α-cristobalite SiO2(101) with 4.9 single silanols per nm², band of the bend of OH bonded to Si (mixed with the Si-O stretch of OH bonded to Si; motion of the slab's own bonds; 5 modes per cell) at the reacting site after the step Sn-O-H* + HfCl4 → Sn-O-HfCl3* + HCl (earlier: SnCl4 binds at O-H and loses Cl as HCl, then H2O replaces the grafted group's Cl with OH, releasing HCl (three times)), 1.6 nm² cell by PBEsol (remark: not checked against measurements; the product may have lower forms) -> out-of-plane IR intensity per cell 190 km/mol
(2×1)-reconstructed Si(100) surface with each dimer capped by one NH2 and one H and all NH2 on the same side of the row, band of the Mo-Cl stretch of Cl bonded to Mo (mixed with the wag of NH2 bonded to Si; motion of the slab's own bonds; 2 modes per cell) at the reacting site after the step N-H* + MoO2Cl2 → N-MoO2Cl* + HCl, 1.2 nm² supercell by PBEsol (remark: not checked against measurements; the product may have lower forms) -> out-of-plane IR intensity per cell 20 km/mol
β-Si3N4(0001) functionalized with NH2 at 6.0/nm² and NH at 6.0/nm², band of the antisymmetric N-H stretch of NH2 bonded to Si (one mode per cell) at the reacting site after the step N-H* + HfCl4 → N-HfCl3* + HCl, 1.5 nm² supercell by PBEsol (remark: not checked against measurements; the product may have lower forms; rough, from few k-points) -> sum of the two in-plane components of the infrared intensity per cell 32 km/mol